When monoclinic NbTaAsP (Pc, No. 7) is calculated with r2SCAN meta-GGA, the a is 4.791 angstrom, the lattice parameter b is 4.798 angstrom and the lattice constant c is 6.278 angstrom.
We ran DFT (PBEsol) on selenium substituting for phosphorus (Se_P) (next to 6 Al) in hexagonal Al2ScP3 (P-6m2, No. 187) (site fraction 1/12) (remark: doubtful: it includes the strain energy of another functional's geometry) and found that its ΔE_sub is -0.70 eV.
We ran DFT (PBEsol) on Mg4AsBr3Cl2 (P-62m) and found that its Debye temperature derived from elastic moduli is 212.3 K.
We ran r2SCAN meta-GGA on a nanosheet of trigonal ZrSSe (P3m1, No. 156) (3 layers thick) (remark: doubtful) and found that its ionization energy is 6.06 eV.
We ran DFT (PBE) on a neutral Ta-on-Si antisite (site 1 of 3) in TaSiC2 (P3m1) (36-atom cell) and found that its average outward displacement of the defect's nearest neighbors is 0.145 angstrom and its largest atomic shift in the host crystal is 0.202 angstrom.
When orthorhombic WTa (010) (Cmmm, No. 65) (6.9 Å thick film) is calculated with DFT (PBE), the WF is 4.81 eV.
When hexagonal Ga2CuSiN4 (11-20) (P-6m2, No. 187) (8.0 Å thick film) is calculated with DFT (PBE), the computed E_gap is 0.00 eV.
When triclinic VTaTi2O8 (P1, No. 1) is calculated with SevenNet-l3i5 (machine-learned potential), the shear modulus (VRH average) is 72.30 GPa, the Young's modulus E in the Hill approximation is 191.9 GPa, the largest normal-mode wavenumber at the simulation cell's Brillouin-zone center is 787.2 cm^-1 and the excess enthalpy over a mechanical mixture of Pc TiVO4 and Pc TiTaO4 is -105.0 meV/atom.
When bismuth substituting for magnesium (Bi_Mg) in diopside (MgCaSi2O6) (site fraction 1/4) is calculated with DFT (PBEsol), the ΔE_sub is 7.65 eV.
We ran DFT (PBEsol) on a neutral selenium self-interstitial (Se_i) in monoclinic AlNa3GeSe (Cc, No. 9) (24-atom supercell, referenced to the pure elements) and found that its energy of formation is -1.35 eV.
We ran HSE06@PBE on a nanosheet of monoclinic WSeS (C2/m, No. 12) (number of layers: 1) and found that its EA is 3.26 eV.
We ran MACE-MPA-0 (machine-learned potential) on a (010) slab of sinoite (Si2N2O) (11.1 Å thick film) and found that its surface energy per unit area is 1.96 J/m^2.
We ran DFT-LDA on phenacite-type Ge3N4 (0001) (4.6 Å thick film) and found that its computed E_g^dir is 0.418 eV.
We ran PET-OMat-S (machine-learned potential) on the (110) surface of Ru2PtCoAl2 (P4mm) (4.1 Å film) and found that its surface energy per unit area is 1.84 J/m^2.
We ran DFT (PBEsol) on a (100)-oriented film of SnAg3 (about 7 Å thick, with palladium in place of the outermost silver) (remark: doubtful) and found that its WF is 4.61 eV.
We ran DFT-LDA on the (100) surface of Pb2SSe (Pmn21) (4.3 Å film) and found that its ionization energy is 5.04 eV.
When hexagonal Mo2WC3 (11-20) (P-6m2, No. 187) (7.2 Å thick film) is calculated with MACE-MPA-0 (machine-learned potential), the surface energy per unit area is 3.54 J/m^2.
When Ag substituting for Au (next to 2 Au, 3 In and 4 Sn) in Au4In3Sn (Pmm2) (6.25% Ag) is calculated with revPBE, the D(E) averaged from about 0.4 eV below to about 0.4 eV above E_F is 0.342 states/eV per atom.
When CsCrS2 (R-3m) is calculated with HSE06 hybrid DFT, the magnetization M is 0.75 μB per atom.
We ran DFT (PBE) on trigonal GaInPAs (11-20) (P3m1, No. 156) (6.1 Å thick film) and found that its ionization energy is 5.38 eV.
We ran HSE06@PBE on a sheet of WMoSe3Te (Pmc21) (2 layers) and found that its computed E_gap is 1.42 eV.
We ran DFT (PBEsol) on monoclinic HfCaRb2Se4 (010) (C2/m, No. 12) (4.0 Å thick film) and found that its mean nearest-neighbour distance is 2.806 angstrom, its slab thickness between the outermost nuclei is 3.130 angstrom and its smallest interatomic separation is 2.516 angstrom.
When a (110) film of GaSb (about 13 Å thick) is calculated with HSE06@PBE, the computed E_gap is 0.88 eV.
We ran MS2 on trigonal Cd2CaAs2 (11-20) (P-3m1, No. 164) (6.7 Å thick film) (remark: doubtful: it includes the strain energy of another functional's geometry) and found that its surface energy per unit area is 0.76 J/m^2.
When monoclinic Al4Ni3 (001) (C2/m, No. 12) (13.7 Å thick film) is calculated with DFT (PBEsol), the D(E) averaged from about 0.2 eV below to about 0.2 eV above E_F is 0.544 states/eV per atom.
We ran rVV10 on iron substituting for gallium (Fe_Ga) (site 4 of 4) in triclinic Ga4Te3S (P1, No. 1) (site fraction 1/16) and found that its ΔE_sub is 1.92 eV.
When a neutral missing carbon atom (Va_C) (next to 1 Cr, 3 Ti and 2 V) in monoclinic CrVTi4C4 (C2/m, No. 12) (simulation box of 30 atoms) is calculated with DFT-LDA, the average outward displacement of the defect's nearest neighbors is 0.064 angstrom and the largest atomic shift in the host crystal is 0.123 angstrom.
When orthorhombic HfTi2CN2 (010) (Immm, No. 71) (6.6 Å thick film) is calculated with r2SCAN meta-GGA, the mean nearest-neighbour distance is 2.131 angstrom, the slab thickness between the outermost nuclei is 4.517 angstrom and the smallest interatomic separation is 2.056 angstrom.
When Hf substituting for Sc in Sc4Ir7Si6 (Im-3m) (1 in 8) is calculated with LAK (remark: doubtful: it includes the strain energy of another functional's geometry), the ΔE_sub is 0.02 eV.
We ran rev-vdW-DF2 on molybdenum substituting for hafnium (Mo_Hf) in trigonal ZrHfSe4 (P-3m1, No. 164) ((0001)-oriented, in-plane biaxial strain of +1.5%, 1 of 4 sites doped) (remark: doubtful) and found that its lattice constant c is 12.14 angstrom.
We ran DFT (PBE) on monoclinic NiPdSi2 (P21, No. 4) (remark: doubtful: it includes the strain energy of another functional's geometry) and found that its ΔH_f is -0.32 eV atom⁻¹.
We ran HSE06 hybrid DFT on rhombohedral SnTiCo2O6 (R3, No. 146) and found that its magnetization M is 0.60 μB per atom.